MVS run on AsSCl in P3m1, trigonal finished: directionally averaged hole effective mass (harmonic mean) = 1.221 m₀
SCAN+rVV10 run on WSnS2Se2 in R3m finished: D(E) averaged from about 0.2 eV below to about 0.2 eV above EF = 0.171 states/eV per atom
EAM (force field) run on Ag5Pt in Cmmm, orthorhombic finished: softest optical mode frequency at q = 0 (negative if unstable) = 86.75 cm⁻¹
HSE06 run on Al3InN3P in Pm, monoclinic, under biaxial strain of -2.25% in the (001) plane, other dimensions fixed finished: calculated direct gap Eg,dir = 0.774 eV
rVV10 run on orthorhombic HgO (remark: without LO-TO splitting) finished: highest optical phonon frequency at Γ = 534 cm⁻¹
PBEsol run on SrTbZn2Ga2 in P-3m1 finished: aggregate shear-wave velocity VS = 2.470 km/s, Debye temperature ΘD from the average sound velocity = 291.6 K
PBEsol run on CdMg2BeTe4 in P-42m, tetragonal finished: enthalpy of formation = -0.56 eV/atom
PBEsol run on Zn6CuZr2 in P6/mmm, hexagonal, cell parameters taken from Zr2AgZn6 finished: D(E) averaged from about 0.2 eV below to about 0.2 eV above EF = 0.485 states/eV per atom